r²SCAN-D4//ωB97X-D3(BJ) predicts that the B(NH<sub>2</sub>)<sub>2</sub> + F⁻ channel of DEA to gaseous BF(NH<sub>2</sub>)<sub>2</sub> (remark: not checked against measurements) has an E<sub>th</sub> (thermochemical, 0 K) of 3.74 eV.

r2SCAN gives substitutional fluorine on the oxygen site in O4 Si1 Zr1 in I4<sub>1</sub>/amd (in the q = +1 charge state) a Bader effective charge of an individual Si atom at a distance of 1.7 Å from the defect center of 3.19 e, a Bader effective charge of an individual Zr atom at a distance of 2.3 Å from the defect center of 2.74 e, a Bader effective charge of an individual O atom at a distance of 2.4 Å from the defect center of -1.50 e, a Bader effective charge of an individual Zr atom at a distance of 2.5 Å from the defect center of 2.75 e, a Bader effective charge of an individual O atom at a distance of 2.6 Å from the defect center of -1.49 e and a ⟨q<sub>Bader</sub>⟩ over 2 O atoms at 2.7 Å from the defect centre of -1.49 e.

ωB97M-V//ωB97X-D3(BJ) gives the gas-phase dissociation TaMeCl⁺ → TaCl + CH3⁺ (remark: not checked against measurements; includes a large, rough spin-orbit shift; a ground state's spin is unsure) a reaction energy for dissociation at 0 K of 5.64 eV.

ωB97M-V//ωB97X-D3(BJ) gives the gas-phase ion-pair formation e⁻ + SbS2 → SbS⁺ + S⁻ + e⁻ (remark: not checked against measurements) an E<sub>th</sub> (thermochemical, 0 K) of 7.95 eV.

HSE06-D3(BJ)//r²SCAN+rVV10 gives the reaction O-H* + HfCp(NMe2)3 → O-Hf(NMe2)3* + CpH (HfCp(NMe2)3 = (cyclopentadienyl)tris(dimethylamido)hafnium) on hydroxylated monoclinic ZrO2(-111), with 4.5 bridging OH per nm² (1.33 nm² cell) (remark: r2SCAN+rVV10 missed its lab check on barriers; other bonds change too) an energy of the transition state with respect to the separated reactants of -0.98 eV.

r²SCAN+rVV10//rev-vdW-DF2 gives Al(dmap)(CH3) adsorbed on Cu(111) (dmap: 1-dimethylamino-2-propoxide) (remark: the same calculation in rev-vdW-DF2 missed its lab check) a ΔE<sub>f</sub> (vs. Al(s), CH<sub>4</sub>(g), H<sub>2</sub>O(g), NH<sub>3</sub>(g), H<sub>2</sub>(g)) of 2.75 eV.

ωB97X-D3(BJ) predicts that gaseous GaMe2(SiH3) (name: dimethyl(silyl)gallium) has a Ga–C interatomic distance (central atom to ligand) of 1.972 Å, an internuclear separation R(Ga–Si) of 2.404 Å, a C–Ga–C interatomic angle of 118 deg, a smallest angle subtended at gallium by its carbon and silicon neighbours of 121 deg and a maximum bond angle θ(C-Ga-Si) of 122 deg.

rev-vdW-DF2 gives NH3 adsorbed on Ru(0001) precovered with 1.3 (EtCp) per nm² (1.59 nm² cell) a smallest bond length between N of the adsorbate and Ru of the surface of 2.20 Å and a r(N–H) within the adsorbate of 1.02 Å.

r²SCAN+rVV10//rev-vdW-DF2 predicts that the reaction MoH2Cp2(g) + 2/3 Si3H8(g) → MoSi2(s) + CpH(g) + 5/2 C2H2(g) + 19/6 H2(g) (remark: this method missed its lab check, putting depositions too far uphill) has an E<sub>elec</sub>(products) − E<sub>elec</sub>(reactants) of 3.90 eV, a free energy of reaction, ΔG<sub>r</sub>, at 200 °C and a partial pressure of 1 bar for each gas of 0.36 eV, a free energy of reaction, ΔG<sub>r</sub>, at 300 °C and a partial pressure of 1 bar for each gas of -0.31 eV and a free energy of reaction, ΔG<sub>r</sub>, at 400 °C and a partial pressure of 1 bar for each gas of -0.99 eV.

r2SCAN gives an O atom (bonded to 1 Ga and 3 Zn; 3.38 Å from the defect) at an O vacancy (charge +2; the missing O was bonded to 1 Ga and 2 Zn; nearest metals Zn at 2.3 Å, Zn at 2.6 Å, Zn at 2.7 Å, Zn at 2.7 Å and Ga at 3.1 Å) in amorphous Ga-Zn oxide (Ga:Zn = 1:5) (remark: such values missed their lab check; a learned potential made the glass; includes a lasting rearrangement of the glass) a ¹⁷O quadrupolar coupling constant C_Q of -3.31 MHz and a η (EFG) of 0.25.

r2SCAN predicts that the (31-43) twin grain boundary in WC-structure MoP (remark: not checked against measurements) has a γ<sub>GB</sub> of 1.794 J/m^2 and a ΔV/A of 0.25 Å.

r2SCAN gives an O atom (bonded to 1 In and 2 Zn; 3.86 Å from the defect) at interstitial H (charge -1; as H on metal; nearest metals In at 1.8 Å, Ga at 2.2 Å, Zn at 2.3 Å, In at 3.1 Å and In at 3.3 Å) in non-crystalline In–Ga–Zn oxide with [In]:[Ga]:[Zn] = 3:1:2 (remark: such values missed their lab check; a learned potential made the glass; usually not the lowest form at this charge) a ¹⁷O quadrupolar coupling constant C_Q of 3.08 MHz and a η (EFG) of 0.35.